According to HSE06-D3(BJ)//r2SCAN+rVV10, the etch step (*O)3SiCl + HF(g) → (*O)3SiF + HCl(g) (HF replacing Cl) on α-cristobalite SiO2(101) with 4.9 Cl per nm² (1.63 nm² cell) has a theoretical gap of the thin slab with its surface states (before the step) of 7.76 eV, a highest occupied level of the slab (before the step, relative to vacuum) of -9.28 eV, a lowest unoccupied level of the slab (before the step, relative to vacuum) of -1.51 eV, a theoretical gap of the thin slab with its surface states (at the transition state) of 7.52 eV, a theoretical gap of the thin slab with its surface states (after the step, with any gaseous product gone) of 7.76 eV and a highest occupied level of the slab (after the step, with any gaseous product gone, relative to vacuum) of -9.33 eV. At the ωB97M-V//ωB97X-D3(BJ) level, the gas-phase dissociation TaF5(NCMe)⁻ → TaF4(NCMe)⁻ + F (NCMe: acetonitrile) (remark: not checked against measurements) shows a dissociation energy at 0 K of 5.45 eV. According to HSE06 + transition-state theory with a kT/h prefactor, a Ge dangling bond (backed by two Si and one Ge) near the interface of SiO2 on relaxed Si0.5Ge0.5(001) (0.9 Å into the Si0.5Ge0.5 from interface 1, total charge 0, reaction: Ge• + HF → Ge-F + H) (remark: one path at one site in one model; the released atom ends up bonded, not free; the products have a lower arrangement; not checked against measurements) has a log10 of the zero-point-corrected reverse rate per second (at 125 °C) of 2.6 and a log10 of the zero-point-corrected reverse rate per second (at 400 °C) of 7.0. According to HSE, a Mn substitutional on Si in beta-silicon nitride (charge -1, spin 2, about Cs symmetry, nucleus: Mn with 4 N at 1.85 to 1.93 Å, part of the defect and with the most spin) (remark: transition-metal guests' couplings missed their lab check; the orbital term is left out, and may be large) has a principal ⁵⁵Mn hyperfine value (smallest in size) of -54.0 MHz, a principal ⁵⁵Mn hyperfine value (middle in size) of -98.3 MHz, a principal ⁵⁵Mn hyperfine value (largest in size) of -165 MHz and a core-polarization part of the isotropic ⁵⁵Mn hyperfine coupling of -224 MHz. According to transition-state theory on r2SCAN-D4//PBE0-D3(BJ), the gas-phase reaction GaMe2(OiPr) → GaMe2(OH) + propene (remark: not checked against measurements) has a log10 of the high-pressure rate constant in s⁻¹ (200 °C) of -13.2, a log10 of the high-pressure rate constant in s⁻¹ (300 °C) of -8.5 and a log10 of the high-pressure rate constant in s⁻¹ (400 °C) of -5.1. At the PBEsol on r2SCAN geometries level, Zn_i in amorphous Si4O5N2 (total cell charge 0, mean over cells of the lowest-energy site) (remark: not checked against measurements; a learned potential made the glass) shows a solution energy (against bulk Zn) of 0.79 eV and a solution energy (against a free Zn atom) of -0.80 eV. At the CCSD(T)//PBE0-D3(BJ) level, the gas-phase reaction Ta(GeH3)Cl4 → TaCl4 + GeH3 (remark: not checked against measurements) shows a bond dissociation enthalpy at 298 K of 179.3 kJ/mol. At the DD-r2SCAN level, Rh on Al's site in α-Al2O3 (R-3c) (net spin 2 μB at charge +2 and 1 μB at charge +1) (remark: such barriers missed their lab check, and real ones can be far lower) shows a Marcus capture barrier (hole capture at charge +1) of 0.00 eV. At the r²SCAN level, an O atom (bonded to 1 In and 3 Zn; 3.31 Å from the defect) at an O vacancy (charge +2; the missing O was bonded to 3 In; nearest metals In at 2.2 Å, In at 2.9 Å, In at 3.0 Å, Zn at 3.1 Å and Ga at 3.6 Å) in amorphous In-Ga-Zn-O (In:Ga:Zn = 2:1:2) (remark: not checked against measurements; a learned potential made the glass; without the cell's charged background, about 0.2 eV higher per unit of positive charge; with the core hole its sign may differ) shows an initial-state O 1s binding-energy shift (relative to its element's mean in the defect-free film) of -0.35 eV and an initial-state O 1s binding-energy shift (relative to the same atom without the defect) of -0.08 eV. At the r2SCAN+rVV10 level, wurtzite Al0.75Sc0.25N with Zr on 18.8% of the cation sites and compensating vacancies on 6.25% of the cation sites (stress-free, one quasi-random Al24Sc12Zr9N48 cell, single domain) shows a clamped-ion piezoelectric constant e33 of -0.17 C/m², an internal-strain part of the piezoelectric constant e33 of 3.72 C/m² and a clamped-ion elastic constant C33 of 346 GPa. At the PBE0-D3(BJ)//ωB97X-D3(BJ) level, the gas-phase dissociative ionization e⁻ + TaCl5(PMe3) → TaCl5⁺ + PMe3 + 2 e⁻ (remark: not checked against measurements) shows a thermochemical threshold energy at 0 K of 11.61 eV. At the HSE06 ΔSCF on r2SCAN geometries level, the complex formed by H in an interstitial position and H in an interstitial position in 2H-tungsten disulfide (2H polytype, at the measured lattice, charge 0, atom: S with 3 W at 2.38 to 2.40 Å, 2.1 Å from the defect) (remark: such values missed their lab check, which had only other elements) shows a core-level S 2p binding-energy shift (relative to the perfect crystal) of 0.07 eV. According to TASK, an N vacancy near the interface of pseudomorphic Al0.25Ga0.75N on GaN(0001) (1.6 Å into the Al0.25Ga0.75N from interface 2, the N face, (000-1), of GaN against Al0.25Ga0.75N, at a site bonded to 1 Al + 3 Ga) (remark: one site in one model; one charge is only metastable; the same calculation in HSE06 missed its lab check) has a transition level above valence band of GaN (+3/+1) of -0.09 eV and a transition level above valence band of GaN (+2/+1) of -0.18 eV. At the ωB97M-V//ωB97X-D3(BJ) level, the gas-phase dissociative ionization e⁻ + NbO2 → NbO⁺ + O + 2 e⁻ (remark: not checked against measurements; unsure, as CCSD(T) disagrees) shows a thermochemical threshold energy at 0 K of 13.35 eV. According to r²SCAN, a P substitutional on In in wurtzite indium nitride (P63mc, No. 186) (charge state +2) has an on-site force constant of P (in any direction) of 30.0 eV/Å². At the RPBE//rev-vdW-DF2 level, the reaction AlH2(Me-amd)* → AlH(Me-amd)* + H* on Al-terminated RuAl(100) (Me-amd: N,N'-dimethylacetamidinate) shows an activation barrier from the adsorbed reactant of 1.09 eV and an energy of the transition state relative to the gas-phase reactant of -0.23 eV. According to B3LYP-D4/C-PCM with no outer waters, [Zn(SO4)(H2O)5]⁰(aq) (octahedral, singlet, ligand bound by 1 sulfuryl O; ligand, in any protonation state: sulfate) has a O-H bond length of the most positive H of 0.971 Å, a zero-point energy of 368.5 kJ/mol and a coordination number of Zn of 6. At the r2SCAN+rVV10//rev-vdW-DF2 level, NBN_ads on ruthenium (10-15) (remark: the same calculation in rev-vdW-DF2 missed its lab check) shows a formation energy (against NH3(g), BH3(g) and H2(g)) of -1.89 eV. At the ωB97X-D3(BJ) level, gaseous SiH2(SiMe3)⁻ (singlet, anion of: dihydrido(trimethylsilyl)silicon) shows a Si-H distance (center to ligand) of 1.539 Å, a Si-Si distance of 2.331 Å, a H-Si-H angle (at the central atom) of 96 degrees and a H-Si-Si angle (at the central atom) of 93 degrees. At the rev-vdW-DF2 level, H(ads) on tetragonal WSi2(112), Si-terminated shows a shortest bond from adsorbate H to surface Si of 1.51 Å. At the r2SCAN+rVV10//rev-vdW-DF2 level, the elementary step SiH_ad → H_ad + Si_ad on the Rh(111) surface in the presence of 7.9 coadsorbed CO per nm² (cell cross-section 1.01 nm^2) (remark: the same calculation in rev-vdW-DF2 missed its lab check on clean surfaces' barriers; the barrier may be too high, as the path starts above the reactants' lowest state; the slab's lower magnetic state isn't used; the clean surface's value is doubtful) shows an energy of the transition state less that on the clean surface, both relative to the gas of 0.42 eV. According to r²SCAN, an O vacancy holding two H in amorphous Ga-Zn oxide (Ga:Zn = 1:1) (remark: a learned potential made the glass; not checked against measurements) has a standard deviation over sites of the reaction energy per H of filling the vacancy from H2 gas (charge 0 when empty and 0 when filled, Fermi level at the conduction band minimum) of 0.26 eV and a standard deviation over sites of the reaction energy per H of filling the vacancy from H2 gas (charge +2 when empty and 0 when filled, Fermi level at the conduction band minimum) of 0.28 eV. According to r2SCAN+rVV10//rev-vdW-DF2, CO2 on N-terminated ε-TaN(10-11) (remark: the same calculation in rev-vdW-DF2 missed its lab check on binding energies) has a harmonic free energy of adsorption at 10 Pa (200 °C) of -1.69 eV, a harmonic free energy of adsorption at 10 Pa (300 °C) of -1.44 eV and a harmonic free energy of adsorption at 10 Pa (400 °C) of -1.18 eV. At the HSE06 ΔSCF on r2SCAN geometries level, N in an interstitial position in zinc-blende gallium arsenide (F-43m, No. 216) (charge +1, atom: Ga with 1 N at 1.87 Å and 2 As at 2.35 to 2.36 Å, 1.9 Å from the defect) (remark: such values missed their lab check, which had only other elements; one k-point can split like atoms by about 0.3 eV) shows a core-level Ga 2p binding-energy shift (relative to the perfect crystal) of 0.59 eV.